Q: What does PBEsol on HSE06 geometries give for the (H_i–B_Al) defect complex in w-AlN (charge 0, spin 1/2, about Cs symmetry, nucleus: Al with 4 N at 1.88 to 1.92 Å and 1 B at 2.46 Å, 2.46 Å from the atom with the most spin, mean of 2 alike) (remark: this charge is never the stable one; the isotropic part lacks core polarization)?
A: The ²⁷Al Fermi contact coupling A_iso is 0.56 MHz and the axial part b of the aluminum-27 hyperfine interaction (A∥ = A_iso + 2b) is 4.83 MHz.